| Crystal | Space group | Method | Result |
|---|---|---|---|
| Sr-Pd-In compound SrPdIn$_{2}$ | No. 63 | r2SCAN | crystal density 7.11 g cm⁻³; ΔE vs. competing phases -28 meV atom⁻¹; cohesive energy (E$_{coh}$) 3.37 eV per atom; DOS at the Fermi level 0.40 per eV per atom |
| CaYIO6 | P-31c | r2SCAN | crystal density 4.64 g cm⁻³; ΔE vs. competing phases 37 meV atom⁻¹; cohesive energy (E$_{coh}$) 4.80 eV per atom |